First-principles data

initially bare amorphous HfO₂ surface at an adsorbed HCl coverage of 0.8 nm⁻², surface unit cell of 1.20 nm² by r²SCAN+rVV10 (remark: from a provisional projection; one patch of a glass that a learned potential made) => initial-state average ICOHP of the back bonds to Hf left unbroken, for surface O that gains 1 added H neighbors -6.79 eV, average O-Hf back-bond ICOHP after surface modification (unbroken bonds, surface O with 1 added H) -4.23 eV